Simulation summary

formula  symmetry  functional  remark  mean atomic volume [Å³/atom]
ordered Al<sub>1.5</sub>Ga<sub>0.5</sub>Te<sub>5</sub>  #1  PET-OMAD-S+D3(BJ) (machine-learned potential)  -  28.5
HgZn<sub>2</sub>Te<sub>3</sub>  #44  DFT-PBEsol  -  29.9
ZrPtZn<sub>2</sub>  #216  DFT-r2SCAN  -  16.1
WTi<sub>2</sub>VC<sub>4</sub>  #12  DFT-r2SCAN  -  9.9
YRh<sub>2</sub>Bi<sub>2</sub>  #59  DFT-r2SCAN  -  22.4
Fe<sub>4</sub>CoNiSn<sub>6</sub>  #71  DFT-r2SCAN  doubtful  18.1
Ag<sub>2</sub>Ga<sub>3</sub>Sn<sub>3</sub>  #21  r2SCAN+SOC  -  21.3
ordered AlP<sub>0.4</sub>Sb<sub>0.6</sub>  #44  PET-OMat-S (machine-learned potential)  -  26.0
B5P2AsSb2  P1  DFT-HSE06  -  14.2
LaIrRhSnP  #129  DFT-r2SCAN  -  18.8
IrZn<sub>2</sub>Ge  #194  MACE-MPA-0 (machine-learned potential)  -  15.8
NaCaCoH<sub>6</sub>  #216  DFT-PBEsol  -  9.1